According to LDA, alpha-Ta2C (space group P-3m1) (-4.5% (10-10) biaxial strain) has an electronic density of states near the Fermi level (within about 0.2 eV) of 0.266 states/eV per atom. At the SG4 level, Ag3AsSe4 (space group P-43m) (remark: doubtful) shows an electronic density of states near the Fermi level (within about 0.2 eV) of 0.464 states/eV per atom. At the mTASK level, Cr5Ru3 (space group Cmmm) (remark: doubtful) shows an electronic density of states near the Fermi level (within about 0.2 eV) of 0.857 states/eV per atom, a spin polarisation in the vicinity of the Fermi level of 17.37 % and a highest spin moment of any atom of 3.426 μ_B. According to LDA, Ni3Sn (space group Pm-3m) (at the lattice parameters of Ni3Fe) has an electronic density of states near the Fermi level (within about 0.2 eV) of 0.505 states/eV per atom, a mean Fermi speed of 2.055 10⁵ m/s and a highest spin moment of any atom of 0.000 μ_B. According to LDA, MnFe5Cd4 (space group P4/mmm) (at the lattice parameters of MnFe5Ga4) has an electronic density of states near the Fermi level (within about 0.2 eV) of 1.031 states/eV per atom, a spin polarisation in the vicinity of the Fermi level of -6.42 %, a highest spin moment of any atom of 1.776 μ_B, a magneto-crystalline anisotropy energy per atom (positive values indicate an easy axis) of 0.063 meV atom⁻¹, a MAE per unit volume (positive for easy-axis anisotropy) of 0.911 MJ/m³ and an orbital magnetic moment μL of the most magnetic species of 0.050 μ_B. According to SOGGA, LaNi4Co (space group Cmmm) has an electronic density of states near the Fermi level (within about 0.2 eV) of 1.180 states/eV per atom, a spin polarisation in the vicinity of the Fermi level of -61.29 % and a highest spin moment of any atom of 1.364 μ_B. At the rev-vdW-DF2 level, HfSnS4 (space group C2/m) shows an electronic density of states near the Fermi level (within about 0.2 eV) of 0.096 states/eV per atom. According to HISS, Nb4W2PtCu (space group R-3m) has an electronic density of states near the Fermi level (within about 0.2 eV) of 0.701 states/eV per atom.